First-principles data

With HSE, we obtain for Al1 Ga1 N5 Sc3 (P1) a Γ-point frequency of the computational cell's topmost phonon branch of 655.5 cm^-1 and an excess enthalpy over a mechanical mixture of I4̄ GaAl₄N₅ and I4̄ GaSc₄N₅ of 35.77 meV per atom.

Calculations on V4SiTe8 (F-43m) with PBEsol+DMFT yield a largest long-lived d-shell local moment in the paramagnetic state of 1.164 μB, a largest instantaneous d-shell moment m_inst of 2.200 μB and a quasiparticle mass renormalisation of 2.568.

Calculations on Cu2 O3 Si1 (Cmc2₁) with GGA-PBEsol (remark: without LO-TO splitting) yield a maximum zone-center phonon frequency (no LO-TO splitting) of 1152 cm^-1.

With GGA-PBEsol, we obtain for Li3PTeSe3 (Cm) (-0.75% biaxial strain in the (100) plane) a cell volume per atom of 24 A^3/atom.